Calculated properties

Co8AlB3 (P422) by OFR2 (remark: doubtful: it includes the strain energy of another functional's geometry) => mixing energy relative to Co2B and Co2Al in the I4/mcm structure 49.79 meV/atom